trigonal Ta3Mn7FeAl (space group No. 156), neutral antisite Al on the Ta sublattice (next to 3 Al, 3 Fe, 9 Mn and 1 Ta), relative to the pure elements, supercell of 36 atoms | MACE-MPA-0 (machine-learned potential) | E_f 0.31 eV
tetragonal IrCoPtAl (110) (space group No. 99), 5.9-Å-thick slab | DFT-LDA | vacuum work function 5.04 eV
Li2MnBr4 (space group Cmmm) | mTASK | largest local spin magnetic moment μ_spin 4.675 μB
orthorhombic tin monoxide (space group No. 31) | r2SCAN+rVV10 | K_0 22 GPa [measured: SnO (P4/nmm): bulk modulus 35 GPa]
tetragonal MnFe4 (001) (space group No. 139), 21.0-Å-thick slab | DFT (PBEsol) | net magnetization 2.01 μB/atom
tetragonal Pd2Au2Al (110) (space group No. 139), 8.2-Å-thick slab | HISS | D(E) averaged from about 0.2 eV below to about 0.2 eV above E_F 0.190 states/eV per atom
D019 MoCo3 (space group P63/mmc), Re substituting for Mo, 25% Re | DFT-LDA | D(E) averaged from about 0.4 eV below to about 0.4 eV above E_F 1.004 states/eV per atom | net spin magnetisation per cell 0.000 μB | largest local spin magnetic moment μ_spin 0.000 μB
V10Mn (space group C2/m), (001) surface, 9.7 Å film | HSE06 hybrid DFT (remark: doubtful: it includes the strain energy of another functional's geometry) | surface energy 2.85 J/m^2
tetragonal MgAg2I4 (space group No. 121) | PBEsol+D3(BJ) | harmonic average of the effective mass of holes over crystal directions 0.529 m0 | G_VRH 4.84 GPa | isotropic Young's modulus in the Voigt–Reuss–Hill (VRH) scheme 13.63 GPa | elastic stiffness constant C11 30.94 GPa | elastic stiffness constant C12 21.19 GPa | elastic stiffness constant C13 23.68 GPa
Pb2TiRuO6 (space group Pm) | SevenNet-0+D3(BJ) (machine-learned potential) | formation enthalpy -1.66 eV/atom
monoclinic Sc6IrAg5 (space group No. 12), neutral antisite Ir on the Ag sublattice (site 2 of 3), relative to the pure elements, supercell of 36 atoms | MACE-MPA-0 (machine-learned potential) | E_f -1.59 eV
hexagonal BaAgSi (11-20) (space group No. 194), 8.7-Å-thick slab | DFT-LDA | calculated E_g 0.00 eV
orthorhombic Ti6WIr5 (space group No. 65) | r2SCAN+D3(BJ)-ATM+SOC | calculated E_g 0.00 eV
tetragonal FeTi2Si2 (100) (space group No. 127), 12.0-Å-thick slab | BEEF-vdW | vacuum work function 4.27 eV
tetragonal MgLa2CoC (space group No. 123), B substitutional on C, site fraction 1/6 | DFT (PBEsol) | D(E) averaged from about 0.4 eV below to about 0.4 eV above E_F 0.687 states/eV per atom
Sc4Sb3AsO12 (space group R3m) | MACE-MPA-0+D3(BJ) (machine-learned potential) | formation enthalpy -2.59 eV/atom
rhombohedral thallium arsenic selenide (space group No. 160) | HSE06@PBE | calculated E_g 1.20 eV [measured: band gap 1.3 eV]
trigonal GaAl4BN6 (space group No. 143), C substitutional on N (site 1 of 4), site fraction 1/18 | r2SCAN meta-GGA | cell length a 5.258 angstrom | c 4.912 angstrom | mean dopant–nearest-neighbour distance 1.603 angstrom | relative change in mean atomic volume 1.092 %
rhombohedral La6IrCo (10-10) (space group No. 148), 5.9-Å-thick slab | r2SCAN meta-GGA | nearest-neighbor distance averaged over all atoms 2.724 angstrom | z_max − z_min of the slab's atomic positions 3.879 angstrom | shortest interatomic contact 2.545 angstrom
hexagonal Co4Ni3 (0001) (space group No. 176), 9.9-Å-thick slab | r2SCAN meta-GGA | nearest-neighbor distance averaged over all atoms 2.417 angstrom | z_max − z_min of the slab's atomic positions 7.927 angstrom | shortest interatomic contact 2.392 angstrom
orthorhombic CoTeBr (space group No. 59) | r2SCAN meta-GGA | largest local spin magnetic moment μ_spin 0.340 μB
Ti3PtC2 (space group P63/mmc) | DFT (PBEsol) | D(E) averaged from about 0.4 eV below to about 0.4 eV above E_F 0.544 states/eV per atom
rhombohedral Li2OsCl6 (space group No. 148), two-dimensional structure, 1-layer slab | TM | vacuum work function 6.12 eV
monoclinic Sr4SbBr5 (010) (space group No. 12), 4.6-Å-thick slab | HSE06 hybrid DFT | surface energy 0.33 J/m^2